- ZnCdNF (P3m1): DFT (PBEsol) (remark: without LO-TO splitting) highest Γ-point phonon frequency 489 cm⁻¹